Computed values

PbSiCSn (space group P3m1), at 3 GPa by rev-vdW-DF2 => lattice constant a 3.312 Å, lattice constant c 25.86 Å, density 7.425 g/cm³, mean distance to the nearest neighbour 2.311 Å, shortest distance from Sn to its first shell of neighbours 2.119 Å, longest distance from Sn to its first shell of neighbours 3.557 Å